PBEsol+SOC + Landauer transport run on O at the Σ5 (210)[001] symmetric tilt grain boundary in bcc W, interstitial, 1.11 solute atoms per nm² (remark: the same calculation in r2SCAN missed its lab check on pure metals' clean boundaries; may not be converged) finished: solute contribution to the specific grain boundary resistance = -0.010 fΩ m², RA = 1.59 fΩ m², average electron reflection coefficient = 55.7 %, area-normalised Landauer conductance, G/A = 0.3508 ×10¹⁵ S/m²